Computed values

* tetragonal Ce2BiN (P4/nmm, #129): r²SCAN+rVV10 Ce spin moment magnitude (with SOC) 0.86 Bohr magnetons, net spin magnetisation including spin-orbit coupling 1.91 μB per formula unit